Calculated properties

RPBE ΔSCF on r2SCAN+rVV10 geometries run on bare (110) face of RuAl, surface Ru atom (bonded to 6 Al and 4 Ru, and to C and O of the adsorbate; 0.1 Å above the adsorbate-free surface's top heavy atom) beside intact adsorbed EtCOOH, coverage 1.00 × 10¹⁴ cm⁻² (remark: its lab check passed, but had no case like this) finished: Ru 3d5/2 binding energy shift relative to the substrate peak = 0.46 eV